| compound | symmetry | system | theory | remark | result |
|---|---|---|---|---|---|
| monoclinic HfO2 | P21/c, monoclinic | In_Hf-C_O pair, charge +3, at a 3-fold site of O, C1 symmetry, atom: the defect's C, with 3 O, 1 In and 2 Hf as neighbours | r2SCAN meta-GGA | the structure may be metastable in r2SCAN | on-site force constant along the stiffest axis (all other atoms fixed) 39.1 eV/Å²; middle eigenvalue of the on-site force-constant matrix with all other atoms held fixed 30.4 eV/Å²; on-site force constant along the softest direction (all other atoms fixed) 23.8 eV/Å² |
| CdTe | F-43m, cubic | coherent twin boundary with (111) as the twin plane, ortho-twin | HSE06 on r²SCAN geometries | - | −eΔφ across the fault, going toward the cation face (φ = electrostatic potential) 0.008 eV |